First-principles data

formula, symmetry, functional, enthalpy of formation [eV per atom]
InPb3Te4, "Fm-3m, no. 225", r²SCAN+rVV10, -0.44